Simulation summary

At the r²SCAN level, the (100) face of Zn3(BO3)2 [P-1, No. 2] (outermost layer half a layer of Zn2O4, subsurface Zn) shows a specific surface energy of 0.89 J m⁻². According to r2SCAN+rVV10 with HSE06 band edges, v_{Al} in GaAl2Sb3 [Cc, No. 9] (4a position with (x, y, z) = (0.0, 0.42, 1.0)) (remark: further charges may be stable) has a (+1/−1) charge transition level above the VBM of 0.26 eV, a (+1/−1) charge transition level below the CBM of 1.32 eV, a (−1/−2) charge transition level above the VBM of 0.53 eV, a (−1/−2) charge transition level below the CBM of 1.05 eV, a (−2/−3) charge transition level above the VBM of 0.78 eV and a (−2/−3) charge transition level below the CBM of 0.80 eV. At the HSE level, Ca_{i} in CaBi2O4 [C2/m, No. 12] (remark: further charges may be stable) shows a (+2/+1) charge transition level above the VBM of 2.85 eV, a (+2/+1) charge transition level below the CBM of 0.06 eV, a (+1/0) charge transition level above the VBM of 2.90 eV and a (+1/0) charge transition level below the CBM of 0.02 eV. According to r2SCAN+rVV10 with HSE06 band edges, P on S's site in r-BS [R-3m] has an unpaired electron count at charge 0 of 1 and an unpaired electron count at charge -1 of 0.00. According to HSE, the (20-1) surface of Cu2ZrTe2S [C2/m] (ending in TeS over Zr, from the bulk band edges) has a valence band maximum below the vacuum level of 4.80 eV. At the r2SCAN with HSE06 band edges level, Ni on In's site in AgBi2InS5 [Cmc21] shows a (−2/−3) charge transition level above the VBM of 1.74 eV and a (−2/−3) charge transition level below the CBM of 0.13 eV. According to r2SCAN+rVV10, the (131) face of Ge5Te6 [C2/m, No. 12] (outermost layer Ge3Te3 (out of Ge5Te6), subsurface Ge5Te6) has a work function of 4.83 eV. According to r²SCAN, interstitial K diffusion in orthorhombic Si2N2O (1+ charge state) has a [0 0 1] migration barrier of 0.91 eV. At the r²SCAN level, BaWO4 [P21/c] shows a calculated lowest direct bandgap of 4.19 eV and a calculated SOC-corrected band gap of 4.05 eV. According to r2SCAN with HSE06 band edges, Rh_{i} in Ba4RhSbO8 [Cmmm, No. 65] (remark: further charges may be stable) has an unpaired electron count at charge +2 of 1. According to r2SCAN with HSE06 band edges, Ca vacancy in CaMg2N2 [P-3m1] (remark: further charges may be stable) has an unpaired electron count at charge -1 of 1 and an unpaired electron count at charge -2 of 0.00. According to r2SCAN+rVV10 with HSE06 band edges, O_{N} in C9H7AgN2 [P21, No. 4] (2a position with (x, y, z) = (0.02, 0.51, 0.29)) has an unpaired electron count at charge +1 of 0.00, an unpaired electron count at charge 0 of 1 and an unpaired electron count at charge -1 of 0.00. According to r²SCAN, the (111) face of InF2 [C2/c, No. 15] (outermost layer F, subsurface F and F) has a Δz of surface F (positive away from the slab center) of -0.15 angstrom. According to r2SCAN+rVV10, the (100) face of Ba2TiAs3 [Cmcm, No. 63] (outermost layer BaAs, subsurface TiAs) has a specific surface energy of 0.78 J m⁻². According to r²SCAN, the (111) face of Zr2Al3 [Fdd2, No. 43] (outermost layer Al, subsurface Al and Zr) has a work function of 4.18 eV. According to r²SCAN, the (10-10) face of LiSrP [P63/mmc, No. 194] (outermost layer Li (out of LiP), subsurface P (out of LiP) and 2 Sr) has a specific surface energy of 0.69 J m⁻².